DFT results

formula	system	method	remark	result
(101) surface of α-cristobalite SiO2 with a single-silanol density of 4.9 nm⁻²	etch step (*O)SiF3 + CHF3(g) → *OCHF2 + SiF4(g) (CHF3 breaking the last Si-O back bond; once the site has reacted with 2 HF), 1.63 nm² cell	HSE06-D3(BJ)//r²SCAN+rVV10	-	calculated E_g of the thin slab before reaction, surface states included 7.73 eV; highest occupied orbital energy of the initial slab on the absolute vacuum scale -9.20 eV; pre-reaction lowest unoccupied energy level of the slab with respect to vacuum -1.47 eV; calculated thin-slab energy gap at the reaction saddle point, taking surface states into account 3.77 eV; calculated electronic band gap of the thin slab model at the end of the step, including surface states, with any evolved gas removed 7.75 eV; highest occupied eigenvalue of the reacted slab, referenced to the vacuum level, with no gas-phase products present -9.10 eV
hydrogen-terminated silicon (111) with one Si-H bond per top-layer atom	etch step (*Si)Si(OH)3 + H2O(g) → *SiH + Si(OH)4(g) (H2O breaking the last Si-Si back bond; once the site has reacted with 2 H2O), 1.15 nm² cell	HSE06-D3(BJ)//r²SCAN+rVV10	its k-points omit Γ, so the gap may be too wide	calculated E_g of the thin slab before reaction, surface states included 1.93 eV; highest occupied orbital energy of the initial slab on the absolute vacuum scale -5.13 eV; pre-reaction lowest unoccupied energy level of the slab with respect to vacuum -3.20 eV
NH2/NH-terminated β-Si3N4(0001) (6.0 NH2/nm², 6.0 NH/nm²)	etch step (*N)2(*NH)Si(SH) + HF(g) + H2O(g) → (*N)2(*NH)SiF + H2O(g) + H2S(g) (HF replacing SH, with H2O as the proton's relay), 1.50 nm² cell	r²SCAN+rVV10	-	calculated E_g of the thin slab before reaction, surface states included 3.91 eV; calculated thin-slab energy gap at the reaction saddle point, taking surface states into account 3.75 eV; calculated electronic band gap of the thin slab model at the end of the step, including surface states, with any evolved gas removed 3.85 eV